Calculated properties

2×1-reconstructed Si(100) slab with both atoms of every dimer singly Cl-terminated, surface Si atom (bonded to 3 Si, and to O of the adsorbate; 3.1 Å below the adsorbate-free surface's top heavy atom; one of 4 alike) beside reacted RuO4 (split into Ru (on Si) and 4 × O (on Si)), adsorbed at an areal density of 0.85/nm² by HSE06 ΔSCF on r²SCAN+rVV10 geometries (remark: its lab check passed, but had no case like this; other products may be lower) -> Si 2p3/2 binding energy (referenced to the vacuum level of the adsorbate-free surface, calibrated to one measured line) 105.72 eV, ΔBE(Si 2p3/2) vs. the substrate peak 0.65 eV
α-cristobalite SiO2(101) with 4.9 Si-H per nm² by r²SCAN ΔSCF on r²SCAN+rVV10 geometries (remark: its lab check passed, but had no case like this) -> Si 2p3/2 core-electron binding energy (CEBE) in the slab interior at ~3 Å depth, referred to vacuum and anchored to one measured line 108.38 eV, O 1s core-electron binding energy (CEBE) in the slab interior at ~3 Å depth, referred to vacuum and anchored to one measured line 537.73 eV